Simulation summary

Compound & Space group & Functional & Remark & Result \\
\hline
monoclinic RhSbSe4 & C2/m, monoclinic & PET-MAD-S 1.6+D3(BJ) (machine-learned potential) & - & shear modulus (Hill average) 22.51 GPa; Young's modulus (Hill average) 57.38 GPa; Poisson's ratio (Hill average) 0.275 \\
rhombohedral Cl6Cu2Sn & R-3, rhombohedral & PET-OMat-S+D3(BJ) (machine-learned potential) & - & shear modulus (Hill average) 12.53 GPa; Young's modulus (Hill average) 31.28 GPa; elastic constant C11 49.50 GPa; elastic constant C12 16.00 GPa; elastic constant C13 7.14 GPa; elastic constant C33 32.91 GPa \\
rhombohedral BaCoLa2O12SrTe2 & R3, rhombohedral & HSE06 hybrid DFT & - & shear modulus (Hill average) 53.05 GPa; Young's modulus (Hill average) 136.8 GPa; largest spin moment on one atom 2.707 μB; energy of mixing from Ba2La2CoTe2O12 and Sr2La2CoTe2O12 in the R-3 structure 2.536 meV/atom; Poisson's ratio (Hill average) 0.289; longitudinal speed of sound in a polycrystal 5.228 km/s \\
monoclinic Ag5Au3Ca2In4Mg2 & Cm, monoclinic & PET-OMat-S (machine-learned potential) & - & shear modulus (Hill average) 12.80 GPa; Young's modulus (Hill average) 35.55 GPa; highest zone-centre vibration of the computed cell 247.0 cm⁻¹; Poisson's ratio (Hill average) 0.388; longitudinal speed of sound in a polycrystal 2.859 km/s; transverse speed of sound in a polycrystal 1.221 km/s \\
Ta2NbCN2 & P3m1 & PET-OMat-S (machine-learned potential) & - & shear modulus (Hill average) 192.0 GPa; Young's modulus (Hill average) 477.9 GPa; elastic constant C11 553.4 GPa; elastic constant C12 162.4 GPa; elastic constant C13 170.2 GPa; elastic constant C33 714.4 GPa \\
monoclinic Hf5Si6Ti & C2, monoclinic & SevenNet-0 (machine-learned potential) & - & shear modulus (Hill average) 59.00 GPa; Young's modulus (Hill average) 157.1 GPa; highest zone-centre vibration of the computed cell 394.8 cm⁻¹; energy of mixing from TiSi and HfSi in the Cmcm structure 11.50 meV/atom; Poisson's ratio (Hill average) 0.332; longitudinal speed of sound in a polycrystal 5.069 km/s \\
monoclinic Al2Ni3Pd6Pt5 & C2, monoclinic & EAM (force field) & - & shear modulus (Hill average) 60.60 GPa; Young's modulus (Hill average) 166.3 GPa; highest zone-centre vibration of the computed cell 309.8 cm⁻¹; energy of mixing from Pt4Pd3Al and Ni4Pd3Al in the I4/mmm structure -25.45 meV/atom; Poisson's ratio (Hill average) 0.372; longitudinal speed of sound in a polycrystal 4.690 km/s \\
Mg2Sc2Cu & I4/mmm & PET-OMAD-S (machine-learned potential) & - & shear modulus (Hill average) 33.36 GPa; Young's modulus (Hill average) 83.08 GPa; elastic constant C11 94.35 GPa; elastic constant C12 33.17 GPa; elastic constant C13 40.21 GPa; elastic constant C33 74.91 GPa \\
TiNbMoZn & P4mm & SevenNet-l3i5 (machine-learned potential) & - & shear modulus (Hill average) 25.45 GPa; Young's modulus (Hill average) 72.38 GPa; elastic constant C11 191.2 GPa; elastic constant C12 148.1 GPa; elastic constant C13 139.8 GPa; elastic constant C33 165.7 GPa \\
trigonal Al2Ba2O9SnSr & P-3m1, trigonal & MACE-MPA-0 (machine-learned potential) & - & shear modulus (Hill average) 71.98 GPa; Young's modulus (Hill average) 184.5 GPa; elastic constant C11 243.7 GPa; elastic constant C12 96.56 GPa; elastic constant C13 86.50 GPa; elastic constant C33 240.8 GPa \\
orthorhombic BaPt2SrTe2 & Imm2, orthorhombic & DFT (PBEsol) & - & shear modulus (Hill average) 27.06 GPa; Young's modulus (Hill average) 71.42 GPa; highest zone-centre vibration of the computed cell 175.8 cm⁻¹; energy of mixing from BaPtTe and SrPtTe in the P63/mmc structure 7.706 meV/atom; Poisson's ratio (Hill average) 0.320; longitudinal speed of sound in a polycrystal 3.382 km/s \\
orthorhombic AgGa2La & Cmcm, orthorhombic & PET-OMat-S (machine-learned potential) & - & shear modulus (Hill average) 37.09 GPa; Young's modulus (Hill average) 93.18 GPa; highest zone-centre vibration of the computed cell 200.7 cm⁻¹; Poisson's ratio (Hill average) 0.256; longitudinal speed of sound in a polycrystal 3.921 km/s; transverse speed of sound in a polycrystal 2.245 km/s \\
orthorhombic GaMg2N4P & Pmn21, orthorhombic & PET-OMAD-S+D3(BJ) (machine-learned potential) & - & shear modulus (Hill average) 81.62 GPa; Young's modulus (Hill average) 210.6 GPa; Poisson's ratio (Hill average) 0.290; longitudinal speed of sound in a polycrystal 8.370 km/s; transverse speed of sound in a polycrystal 4.549 km/s; elastic Debye temperature 683.5 K \\
CaNbIr2Al & I-4m2 & SevenNet-0 (machine-learned potential) & - & shear modulus (Hill average) 34.33 GPa; Young's modulus (Hill average) 94.68 GPa; elastic constant C11 153.1 GPa; elastic constant C12 106.6 GPa; elastic constant C13 118.2 GPa; elastic constant C33 200.6 GPa \\
orthorhombic ordered In0.5Ga0.5Sb & Pmc21, orthorhombic & PET-MAD-S 1.6 (machine-learned potential) & - & shear modulus (Hill average) 24.13 GPa; Young's modulus (Hill average) 61.32 GPa; Poisson's ratio (Hill average) 0.271; Vickers hardness (empirical estimate) 3.644 GPa; longitudinal speed of sound in a polycrystal 3.711 km/s; transverse speed of sound in a polycrystal 2.081 km/s \\
trigonal Ag3CaSr2 & P-3m1, trigonal & PET-OMAD-S (machine-learned potential) & - & shear modulus (Hill average) 16.92 GPa; Young's modulus (Hill average) 43.48 GPa; elastic constant C11 57.25 GPa; elastic constant C12 22.71 GPa; elastic constant C13 21.29 GPa; elastic constant C33 57.74 GPa \\
orthorhombic ordered Ga0.4Al0.6N & Imm2, orthorhombic & PET-OMat-S (machine-learned potential) & - & shear modulus (Hill average) 117.1 GPa; Young's modulus (Hill average) 289.3 GPa; Poisson's ratio (Hill average) 0.236; Vickers hardness (empirical estimate) 17.68 GPa; longitudinal speed of sound in a polycrystal 8.819 km/s; transverse speed of sound in a polycrystal 5.187 km/s \\
AlIn5P2As3Sb & Pm & r2SCAN meta-GGA & - & shear modulus (Hill average) 31.51 GPa; Young's modulus (Hill average) 80.56 GPa; energy of mixing from In6P2As3Sb and Al6P2As3Sb in the Pmm2 structure 7.390 meV/atom; Poisson's ratio (Hill average) 0.278; Vickers hardness (empirical estimate) 4.757 GPa; longitudinal speed of sound in a polycrystal 4.492 km/s \\
monoclinic AlGaIn2Mg2O8 & Cm, monoclinic & MACE-MPA-0 (machine-learned potential) & - & shear modulus (Hill average) 70.04 GPa; Young's modulus (Hill average) 181.6 GPa; highest zone-centre vibration of the computed cell 640.7 cm⁻¹; energy of mixing from Mg2GaAl3O8 and Mg2GaIn3O8 in the R3m structure 40.18 meV/atom; Poisson's ratio (Hill average) 0.296; longitudinal speed of sound in a polycrystal 6.862 km/s \\
monoclinic Co3Ge4IrTi4 & Pm, monoclinic & PET-OMat-S (machine-learned potential) & - & shear modulus (Hill average) 69.60 GPa; Young's modulus (Hill average) 182.7 GPa; highest zone-centre vibration of the computed cell 307.9 cm⁻¹; energy of mixing from TiIrGe and TiCoGe in the Pnma structure 2.553 meV/atom; Poisson's ratio (Hill average) 0.312; longitudinal speed of sound in a polycrystal 5.566 km/s \\
orthorhombic BCInV5 & Imm2, orthorhombic & MACE-MPA-0 (machine-learned potential) & - & shear modulus (Hill average) 54.47 GPa; Young's modulus (Hill average) 147.9 GPa; highest zone-centre vibration of the computed cell 473.5 cm⁻¹; energy of mixing from V5InC2 and V5InB2 in the Immm structure -7.872 meV/atom; Poisson's ratio (Hill average) 0.358; longitudinal speed of sound in a polycrystal 6.115 km/s \\
tetragonal Cs5F4H & I4/m, tetragonal & DFT (PBEsol) & - & shear modulus (Hill average) 10.03 GPa; Young's modulus (Hill average) 26.00 GPa; elastic constant C11 39.59 GPa; elastic constant C12 13.89 GPa; elastic constant C13 10.44 GPa \\
orthorhombic AsB8P6Sb & Amm2, orthorhombic & PET-OMat-S (machine-learned potential) & - & shear modulus (Hill average) 130.4 GPa; Young's modulus (Hill average) 297.6 GPa; highest zone-centre vibration of the computed cell 795.0 cm⁻¹; energy of mixing from B4P3As and B4P3Sb in the I-42m structure 7.145 meV/atom; Poisson's ratio (Hill average) 0.141; Vickers hardness (empirical estimate) 19.70 GPa \\
Sn3Ge3Si2C4 & P1 & MACE-MPA-0 (machine-learned potential) & doubtful: it relaxed to a cell whose proportions differ from the given one's by over 8% & shear modulus (Hill average) 22.26 GPa; Young's modulus (Hill average) 60.41 GPa; highest zone-centre vibration of the computed cell 830.4 cm⁻¹; energy of mixing from Ge3SiC2 and Sn3SiC2 in the Cm structure -3.882 meV/atom; Poisson's ratio (Hill average) 0.357; longitudinal speed of sound in a polycrystal 4.289 km/s \\
tetragonal CrZn3Zr4 & P4/mmm, tetragonal & MACE-MPA-0 (machine-learned potential) & - & shear modulus (Hill average) 42.91 GPa; Young's modulus (Hill average) 113.0 GPa; elastic constant C11 137.7 GPa; elastic constant C12 79.96 GPa; elastic constant C13 83.85 GPa; elastic constant C33 153.6 GPa \\
Ba2SrZn3O6 & C2 & HSE06 hybrid DFT & - & shear modulus (Hill average) 36.59 GPa; Young's modulus (Hill average) 97.06 GPa; energy of mixing from BaZnO2 and SrZnO2 in the P3121 structure 2.399 meV/atom; Poisson's ratio (Hill average) 0.326; longitudinal speed of sound in a polycrystal 5.048 km/s; transverse speed of sound in a polycrystal 2.564 km/s \\
orthorhombic AlP3Sc2 & C222, orthorhombic & PET-OMAD-S (machine-learned potential) & - & shear modulus (Hill average) 11.23 GPa; Young's modulus (Hill average) 32.03 GPa; highest zone-centre vibration of the computed cell 378.8 cm⁻¹; Poisson's ratio (Hill average) 0.427; longitudinal speed of sound in a polycrystal 5.983 km/s; transverse speed of sound in a polycrystal 2.141 km/s \\
Ca2Zr3O8 & C2/m & rigid-ion Morse (force field) & - & shear modulus (Hill average) 43.27 GPa; Young's modulus (Hill average) 115.5 GPa; Poisson's ratio (Hill average) 0.334; longitudinal speed of sound in a polycrystal 6.433 km/s; transverse speed of sound in a polycrystal 3.209 km/s; elastic Debye temperature 438.1 K \\
orthorhombic ordered Sn1.5Si1.5N4 & Imm2, orthorhombic & SevenNet-l3i5+D3(BJ) (machine-learned potential) & - & shear modulus (Hill average) 99.92 GPa; Young's modulus (Hill average) 262.7 GPa; highest zone-centre vibration of the computed cell 846.5 cm⁻¹; Poisson's ratio (Hill average) 0.315; Vickers hardness (empirical estimate) 15.09 GPa; longitudinal speed of sound in a polycrystal 7.833 km/s \\
monoclinic CaRb2S4Zn2 & C2/m, monoclinic & HSE06 hybrid DFT & - & shear modulus (Hill average) 18.29 GPa; Young's modulus (Hill average) 45.75 GPa; Poisson's ratio (Hill average) 0.251; longitudinal speed of sound in a polycrystal 4.017 km/s; transverse speed of sound in a polycrystal 2.318 km/s; elastic Debye temperature 260.4 K \\
Zr4Pt4SnGeSi2 & Pm & PBE0 & - & shear modulus (Hill average) 74.56 GPa; Young's modulus (Hill average) 194.1 GPa; highest zone-centre vibration of the computed cell 310.3 cm⁻¹; Poisson's ratio (Hill average) 0.302; longitudinal speed of sound in a polycrystal 5.168 km/s; transverse speed of sound in a polycrystal 2.755 km/s \\
orthorhombic Fe4Pd2Pt3 & Fmm2, orthorhombic & MACE-MPA-0 (machine-learned potential) & - & shear modulus (Hill average) 77.37 GPa; Young's modulus (Hill average) 203.9 GPa; highest zone-centre vibration of the computed cell 213.2 cm⁻¹; Poisson's ratio (Hill average) 0.318; longitudinal speed of sound in a polycrystal 4.688 km/s; transverse speed of sound in a polycrystal 2.422 km/s \\